crystal	system	functional	remark	transition-state energy relative to the isolated neutral dangling bond and gas-phase H2 [eV]	EFS − E(DB⁰) − E(H2, gas) [eV]	reaction energy referenced to isolated reactants, with the products fully separated [eV]
a C dangling bond (backed by three Si) near the interface of SiO2 on the polar faces of 4H-SiC (model 2)	0.8 Å into the 4H-SiC from interface 2, the C face, (000-1), of 4H-SiC against SiO2, total charge 0, reaction: C• + H2 → C-H + H	HISS	one path at one site in one model; the same calculation in HSE06 missed its lab check	1.02	0.69	0.11